Computed values

a collision-limit estimate on ωB97M(2)//PBE0-D3(BJ) run on the gas-phase reaction NbCl4(NH2) → NbCl4 + NH2 (remark: not checked against measurements) finished: log10 of an upper bound on the high-pressure rate constant in s⁻¹ at 200 °C = -12.8, log10 of an upper bound on the high-pressure rate constant in s⁻¹ at 300 °C = -7.4, log10 of an upper bound on the high-pressure rate constant in s⁻¹ at 400 °C = -3.6
a collision-limit estimate on r2SCAN-D4//PBE0-D3(BJ) run on the gas-phase reaction RhCp(C2H4)2 → RhCp(C2H4) + C2H4 (remark: not checked against measurements) finished: log10 of an upper bound on the high-pressure rate constant in s⁻¹ at 200 °C = -1.7, log10 of an upper bound on the high-pressure rate constant in s⁻¹ at 300 °C = 1.7, log10 of an upper bound on the high-pressure rate constant in s⁻¹ at 400 °C = 4.1
a collision-limit estimate on r2SCAN-D4//PBE0-D3(BJ) run on the gas-phase reaction [InPh3]2 → 2 InPh3 (remark: not checked against measurements) finished: log10 of an upper bound on the high-pressure rate constant in s⁻¹ at 200 °C = 9.5, log10 of an upper bound on the high-pressure rate constant in s⁻¹ at 300 °C = 11.4, log10 of an upper bound on the high-pressure rate constant in s⁻¹ at 400 °C = 12.6
a collision-limit estimate on r2SCAN-D4//PBE0-D3(BJ) run on the gas-phase reaction ZnH(NEtMe) → Zn(NEtMe) + H (remark: not checked against measurements) finished: log10 of an upper bound on the high-pressure rate constant in s⁻¹ at 200 °C = -19.9, log10 of an upper bound on the high-pressure rate constant in s⁻¹ at 300 °C = -13.5, log10 of an upper bound on the high-pressure rate constant in s⁻¹ at 400 °C = -9.0
a collision-limit estimate on PBE0-D3(BJ) run on the gas-phase reaction Ca(guan)2 → Ca(guan) + guan, guan: N,N'-diisopropyl-2-dimethylamidoguanidinato (remark: not checked against measurements) finished: log10 of an upper bound on the high-pressure rate constant in s⁻¹ at 200 °C = -23.5, log10 of an upper bound on the high-pressure rate constant in s⁻¹ at 300 °C = -15.6, log10 of an upper bound on the high-pressure rate constant in s⁻¹ at 400 °C = -10.1
a collision-limit estimate on r2SCAN-D4//PBE0-D3(BJ) run on gas-phase reaction HfCl2(NH2)2 → HfCl2(NH2) + NH2 (remark: not checked against measurements) finished: log10 of an upper bound on the high-pressure rate constant in s⁻¹ at 200 °C = -29.0, log10 of an upper bound on the high-pressure rate constant in s⁻¹ at 300 °C = -20.9, log10 of an upper bound on the high-pressure rate constant in s⁻¹ at 400 °C = -15.2
a collision-limit estimate on ωB97M(2)//PBE0-D3(BJ) run on gas-phase reaction GeH3(SMe) → GeH3 + SMe (remark: not checked against measurements) finished: log10 of an upper bound on the high-pressure rate constant in s⁻¹ at 200 °C = -16.4, log10 of an upper bound on the high-pressure rate constant in s⁻¹ at 300 °C = -10.5, log10 of an upper bound on the high-pressure rate constant in s⁻¹ at 400 °C = -6.3
a collision-limit estimate on ωB97M(2)//PBE0-D3(BJ) run on gas-phase reaction Ti(MeCp)Br3 → Ti(MeCp)Br2 + Br (remark: not checked against measurements) finished: log10 of an upper bound on the high-pressure rate constant in s⁻¹ at 200 °C = -16.2, log10 of an upper bound on the high-pressure rate constant in s⁻¹ at 300 °C = -10.3, log10 of an upper bound on the high-pressure rate constant in s⁻¹ at 400 °C = -6.2
a collision-limit estimate on ωB97M-V//PBE0-D3(BJ) run on gas-phase reaction W(NtBu)2(OH)2 → W(NtBu)2(OH) + OH (remark: not checked against measurements) finished: log10 of an upper bound on the high-pressure rate constant in s⁻¹ at 200 °C = -31.9, log10 of an upper bound on the high-pressure rate constant in s⁻¹ at 300 °C = -23.0, log10 of an upper bound on the high-pressure rate constant in s⁻¹ at 400 °C = -16.8
a collision-limit estimate on PBE0-D3(BJ) run on the gas-phase reaction MoCl(OH)4 → MoCl(OH)3 + OH (remark: not checked against measurements) finished: log10 of an upper bound on the high-pressure rate constant in s⁻¹ at 200 °C = -15.0, log10 of an upper bound on the high-pressure rate constant in s⁻¹ at 300 °C = -9.2, log10 of an upper bound on the high-pressure rate constant in s⁻¹ at 400 °C = -5.2
a collision-limit estimate on CCSD(T)//PBE0-D3(BJ) run on gas-phase reaction [GaHCl2]2 → 2 GaHCl2 (remark: not checked against measurements) finished: log10 of an upper bound on the high-pressure rate constant in s⁻¹ at 200 °C = 7.6, log10 of an upper bound on the high-pressure rate constant in s⁻¹ at 300 °C = 9.5, log10 of an upper bound on the high-pressure rate constant in s⁻¹ at 400 °C = 10.8
a collision-limit estimate on ωB97M(2)//PBE0-D3(BJ) run on gas-phase reaction GaMe2Cl → GaMe2 + Cl (remark: not checked against measurements) finished: log10 of an upper bound on the high-pressure rate constant in s⁻¹ at 200 °C = -33.9, log10 of an upper bound on the high-pressure rate constant in s⁻¹ at 300 °C = -25.1, log10 of an upper bound on the high-pressure rate constant in s⁻¹ at 400 °C = -18.9